Calculated properties

crystal; space group; theory; result
NbZrN2; P-6m2; DFT-PBEsol; "density 7.970 g/cm³; mean distance to the nearest neighbour 2.215 Å; lattice constant a 3.042 Å; lattice constant c 5.516 Å; mean distance from the Nb site to its 6 nearest neighbours 2.197 Å"
PdAuSnSb; P3m1; DFT-PBEsol; "elastic constant C13 76.05 GPa; elastic constant C33 186.6 GPa; elastic constant C44 34.71 GPa; Drude plasma energy (mean over directions) 6.468 eV; Drude plasma energy (in the basal plane) 6.889 eV; Drude plasma energy (along c) 5.531 eV"